| formula | symmetry | system | theory | remark | result |
|---|---|---|---|---|---|
| K2NiF4-type Sr₂VO₄ | - | under biaxial strain of +1.5% in the (110) plane, other dimensions fixed | optB86b-vdW | - | net moment 0.12 μB/atom |
| SrZrGaSb | Amm2 | +2% uniaxial strain along [100] | GGA-PBE | doubtful | mean transverse strain -2.872 % |